First-principles data

## monoclinic ZrO2 (P21/c), interstitial Ta
DD-RSH-CAM results
remark: a lower state may be missing; an unsure finite-size correction; this method missed its lab check on levels
ZPL position for electron capture by a center of charge +5: 3.35 eV
Franck–Condon shift for electron capture at charge +5: 1.04 eV
mean phonon energy ħω for electron capture at q = +5: 73 meV
lower bound on the Huang–Rhys factor S for electron capture in charge state +5: 14.4
classical electron capture barrier for charge state +5: 1.27 eV
photoluminescence peak energy for radiative recombination of a conduction-band electron with the defect in charge state +5: 2.30 eV

## a-In–Ga–Zn–O with cation ratio In:Ga:Zn = 2:1:1, In atom (bonded to 6 O; 2.78 Å from the defect) at interstitial H (charge -1; as a hydroxyl; nearest metals In at 2.8 Å, In at 2.8 Å, In at 2.9 Å, In at 3.0 Å and In at 3.1 Å)
r2SCAN results
remark: not checked against measurements; a learned potential made the glass; it may ionize in a larger cell; metals trap two of the electrons, and in HSE06 such forms are almost never as stable as charge +1; includes a lasting rearrangement of the glass; without the cell's charged background, about 0.2 eV higher per unit of positive charge; with the core hole its sign may differ
In 1s binding energy shift without final-state effects, relative to the In average in the defect-free film: 0.16 eV
initial-state In 1s core-level binding energy shift relative to the same atom in the defect-free structure: -0.33 eV

## indium aluminum nitride (InAl₇N₈) (Cm), W dopant on an In site, an ordered alloy
DD-RSH-CAM results
zero-phonon line (ZPL) for hole capture at q = +1: 2.68 eV
structural relaxation energy after a defect of charge +1 captures a hole: 0.73 eV
mean phonon energy ħω for hole capture at q = +1: 89 meV
lower-bound Huang-Rhys factor for capture of a hole by the defect with charge +1: 8.3
classical hole capture barrier from the configuration coordinate diagram (initial charge +1): 1.31 eV
PL band maximum ħω_max for radiative capture of a VBM hole in charge state +1: 1.95 eV

## Zr-Ga compound Zr₂Ga (I4/mcm), r2SCAN structure
LAK results
ρ₀λ product along a (constant mean free path approximation): 15.1 ×10⁻¹⁶ Ω m²
resistivity–mean free path product for transport along c, constant-λ approximation: 9.29 ×10⁻¹⁶ Ω m²
resistivity × mean free path (constant MFP, based on direction-averaged conductivity): 12.5 ×10⁻¹⁶ Ω m²